First-principles data

Formula & Space group & Case & experimental value & Theory & Remark & ΔH$_{f}$ [eV/atom] \\
\hline
AuLi3 & Fm-3m & - & - & PET-OMAD-S (machine-learned potential) & - & -0.36 \\
HfGeN2 & P4/mmm & - & - & optB88-vdW & - & -0.86 \\
TiPd$_{2}$Zn & P4/mmm & - & - & MACE-MPA-0 (machine-learned potential) & - & -0.58 \\
cubic perovskite lead(II) titanate & - & started as Pm-3m & PbTiO3 (macedonite, P4mm): formation enthalpy = -1198.7 kJ/mol (298.15 K) & LDA & - & -2.57 \\
Hg3PAs & P-6m2 & - & - & SevenNet-l3i5 (machine-learned potential) & - & 0.23 \\
Pb$_{2}$FeNbO$_{6}$ & P4/mmm & - & - & r²SCAN & - & -1.97 \\
MoReTe$_{4}$ & P-6m2 & - & - & r²SCAN & doubtful: it includes the strain energy of another functional's geometry & -0.04 \\
ordered Sn$_{0.5}$Ge$_{0.5}$O & Cm & - & - & r²SCAN+rVV10 & doubtful: it includes the strain energy of another functional's geometry & -1.12 \\
Ti$_{2}$CoCu & P2$_{1}$/m & - & - & r²SCAN & - & -0.08 \\
HfTi$_{2}$ZrSi$_{4}$ & Pmmm & - & - & r²SCAN & - & -0.49 \\
MoCoGe & P-62m & - & - & MACE-MPA-0 (machine-learned potential) & - & -0.14 \\
NaTaS3 & R3c & - & - & PBE & - & -0.93 \\
CaZnO$_{2}$ & R-3m & - & - & LDA & doubtful: it includes the strain energy of another functional's geometry & -2.34 \\
Pt$_{6}$TiSi$_{2}$ & P-62m & - & - & PBEsol & - & -0.62 \\
SrBi$_{3}$ & Pm-3m & - & - & PBEsol & - & -0.49 \\
Ta2N & I41/amd & - & Ta2N (phase not stated): formation enthalpy = -270.9 kJ/mol (298 K) & PET-MAD-S 1.6 (machine-learned potential) & - & -0.94 \\